Formula  Case  Functional  Remark  Detachment energy of chlorine as a free atom, with the charge state staying at +1 [eV]
an O vacancy with added Cl near the interface of amorphous SiO2 on amorphous InGaZnO4  5.6 Å into the amorphous SiO2 from interface 1  HSE06 hybrid DFT  one site in one model; not checked against measurements  4.71